1. monoclinic CdTe5Zn4 in Cm, #8: DFT-r2SCAN mean electron mass 0.11 electron masses
2. tetragonal K2NaNbO4 in I-4, #82: DFT-PBEsol volume 18.9 Å³ per atom
3. CaIrAl6 in P4/mmm: DFT-r2SCAN energy of formation -0.47 eV per atom
4. monoclinic C4CrHfTi2 in C2/m, #12: DFT-r2SCAN lattice constant a 10.22 Å, lattice constant b 3.117 Å, lattice constant c 5.320 Å, density 7.437 g/cm³, mean distance to the nearest neighbour 2.148 Å, β of the conventional cell 99.68 °
5. trigonal Mo3N6TiZr2 in P312, #149, O_N, 1 in 18: DFT (LDA) (remark: doubtful: the cells may differ in a second way, such as a distortion that only some of them made, so their differences needn't come from the stated change) density of states within about 0.4 eV of the Fermi level 0.345 states/eV per atom
6. monoclinic Ni2Te3V in P2_1/m, #11, 2D slab, 2 layers: DFT (LDA) work function 4.84 eV
7. Zr2Ti2PdAu in I-4m2: optB86b-vdW (remark: doubtful: it includes the strain energy of another functional's geometry) energy of formation -0.40 eV per atom
8. Cr3CAs in Cmcm, neutral Cr vacancy (15-fold site), 30-atom cell: DFT-PBEsol (remark: not the ground state; doubtful: the cells may be in different spin or electronic states, so their differences needn't come from the stated change) density of states within about 0.4 eV of the Fermi level 0.915 states/eV per atom, spin polarisation near the Fermi level 6.60 %, net spin moment of the cell 1.763 μB, largest spin moment on one atom 0.986 μB